Formula  Case  Functional  Remark  Fermi-level density of states of cation layer 7 [per eV per cation]  Fermi-level density of states of cation layer 8 [per eV per cation]
MFM capacitor at V = 0 (film: Pca21 Hf0.5Zr0.5O2 (001), both electrodes: RuO2 (100) with O termination)  8 cation planes thick, ordered alloy, rutile RuO2 strained to fit the film, abrupt single-domain model, polarization counted from cubic fluorite, polarized from bottom to top, with one O moved from the film's outermost layer into the electrode at the top interface, one per 79 Å², neutral cell, planes counted from the interface that the polarization points away from  r2SCAN+rVV10  not checked against measurements; the film became distorted at an interface  0.0022  0.043
a shorted capacitor of wurtzite Al0.67Sc0.33N (0001) on Mo(110) and under W(110)  8 cation planes thick, ordered alloy with zigzag chains of the rarer cation, bcc Mo and bcc W strained to fit the film, abrupt single-domain model, polarized toward the top interface, planes counted from the interface that the polarization points away from  r2SCAN+rVV10  not checked against measurements  0.0093  0.041
MFM capacitor at V = 0 (film: Pca21 Hf0.5Zr0.5O2 (001), both electrodes: TiC (111) with Ti termination)  8 cation planes thick, ordered alloy, rock-salt TiC strained to fit the film, abrupt single-domain model, polarization counted from cubic fluorite, polarized from bottom to top, with one O moved from the film's outermost layer into the electrode at the top interface, one per 79 Å², neutral cell, planes counted from the interface that the polarization points away from  r2SCAN+rVV10  not checked against measurements; an electrode reconstructed; the defect may be spread over several sites; the film became distorted at an interface  0.063  0.26
MFM capacitor at V = 0 (film: Pca21 ZrO2 (001), both electrodes: TiN (111) with Ti termination)  8 cation planes thick, rock-salt TiN strained to fit the film, abrupt single-domain model, polarization counted from cubic fluorite, with 1 O added for each outermost cation at its top interface, polarized away from the top interface, planes counted from the interface that the polarization points away from  r2SCAN+rVV10  not checked against measurements  0.074  0.23